First-principles data

HSE06 predicts that a vacancy of C next to a vacancy of Si in 4H-SiC [P63mc] (on the quasi-cubic site of C and the quasi-cubic site of Si, net spin 1 μB at charge -1 and 0 μB at charge -2, in a metastable form at charge -2) (remark: such barriers missed their lab check, and real ones can be far lower) has a classical electron capture barrier at charge -1 from the configuration coordinate diagram of 0.13 eV and an electron capture barrier from Marcus theory (initial charge state -1) of 0.14 eV.

HISS gives a complex of the O interstitial and the H interstitial (Oᵢ–Hᵢ) in beta-trisilicon tetranitride (total magnetization (μB): 1 for q = 0, 0 for q = -1, metastable minimum for q = 0) (remark: one charge is never the lowest (negative U); from an extrapolated curve; such barriers missed their lab check, and real ones can be far lower) a ΔEb for hole capture, q = -1 (classical, from potential energy curves along the configuration coordinate) of 0.00 eV.

HSE06 gives a vacancy of Si next to interstitial H in diamond cubic Si [Fd-3m] (net spin 0 μB at charge +1 and 1 μB at charge 0) (remark: from an extrapolated curve; such barriers missed their lab check, and real ones can be far lower) a ΔEb for hole capture, q = 0 (classical, from potential energy curves along the configuration coordinate) of 0.00 eV.

DD-r2SCAN predicts that F at the N position (F_N) in gallium mononitride (spin-polarized, total moment 0 μB at charge state +2 and 1 μB at charge state +1) (remark: one charge is never the lowest (negative U); one vibration describes it poorly; such barriers missed their lab check, and real ones can be far lower) has a ΔEb for hole capture, q = +1 (classical, from potential energy curves along the configuration coordinate) of 0.91 eV.

HISS gives P at the O position (P_O) in indium gallium zinc oxide [P2/m] (cation-ordered structure, O site coordinated by 3 In + 1 Zn, average distance 2.12 Å, total magnetic moment 0 μB for q = +7 and 1 μB for q = +6, metastable configuration for q = +7) (remark: it has rearranged away from the named sites; one charge is never the lowest (negative U); an unsure charge correction; one vibration describes it poorly; such barriers missed their lab check, and real ones can be far lower) a ΔEb for hole capture, q = +6 (classical, from potential energy curves along the configuration coordinate) of 0.02 eV.

DD-r2SCAN gives Co at the Hf position (Co_Hf) in monoclinic hafnium(IV) oxide (spin-polarized, total moment 4 μB at charge state -1 and 3 μB at charge state -2) (remark: from an extrapolated curve; such barriers missed their lab check, and real ones can be far lower) a classical electron capture barrier at charge -1 from the configuration coordinate diagram of 2.25 eV.

HSE06 predicts that a complex of Sn at the Si position and Mg at the Si position (Sn_Si–Mg_Si) in alpha-quartz silicon(IV) oxide (spin-polarized, total moment 0 μB at charge state 0 and 1 μB at charge state -1) (remark: it has rearranged away from the named sites; a lower electronic state was found; one vibration describes it poorly; such barriers missed their lab check, and real ones can be far lower) has a ΔEb for hole capture, q = -1 (classical, from potential energy curves along the configuration coordinate) of 0.00 eV and a ΔEb for h⁺ capture (Marcus), initial charge state -1 of 0.00 eV.

HISS gives Ge at the Zr position (Ge_Zr) in m-zirconium(IV) oxide (spin-polarized, total moment 1 μB at charge state -1 and 0 μB at charge state -2) (remark: one charge is never the lowest (negative U); the host also self-traps holes; such barriers missed their lab check, and real ones can be far lower) a ΔEb for hole capture, q = -2 (classical, from potential energy curves along the configuration coordinate) of 1.92 eV and a ΔEb for h⁺ capture (Marcus), initial charge state -2 of 1.66 eV.

r²SCAN gives a Ga vacancy (V_Ga) in beta-gallium sesquioxide [C2/m] (Ga site surrounded by 4 O atoms averaging 1.84 Å away, m_tot(q = -2) = 1 μB, m_tot(q = -3) = 0 μB, q = -2 not in its ground-state configuration) (remark: one charge is never the lowest (negative U); such barriers missed their lab check, and real ones can be far lower) a classical electron capture barrier at charge -2 from the configuration coordinate diagram of 0.14 eV and an electron capture barrier from Marcus theory (initial charge state -2) of 0.50 eV.

HISS predicts that a vacancy of Ge in diamond-cubic Ge [Fd-3m] (net spin 1 μB at charge -3 and 0 μB at charge -4) (remark: such barriers missed their lab check, and real ones can be far lower) has a classical electron capture barrier at charge -3 from the configuration coordinate diagram of 0.00 eV, an electron capture barrier from Marcus theory (initial charge state -3) of 0.00 eV and a ΔEb for h⁺ capture (Marcus), initial charge state -4 of 1.68 eV.

DD-r2SCAN predicts that Be on In's site in bixbyite In2O3 [Ia-3] (on the In site with 6 O neighbours at a mean 2.19 Å, net spin 1 μB at charge 0 and 0 μB at charge -1) (remark: the same atoms are lower as another defect; the host also self-traps holes; from an extrapolated curve; such barriers missed their lab check, and real ones can be far lower) has a ΔEb for hole capture, q = -1 (classical, from potential energy curves along the configuration coordinate) of 0.11 eV.

r²SCAN gives S at the O position (S_O) in α-aluminum(III) oxide [R-3c] (spin-polarized, total moment 0 μB at charge state +2 and 1 μB at charge state +1) (remark: one charge is never the lowest (negative U); a lower electronic state was found; one vibration describes it poorly; such barriers missed their lab check, and real ones can be far lower) a classical electron capture barrier at charge +2 from the configuration coordinate diagram of 1.62 eV and a ΔEb for hole capture, q = +1 (classical, from potential energy curves along the configuration coordinate) of 0.26 eV.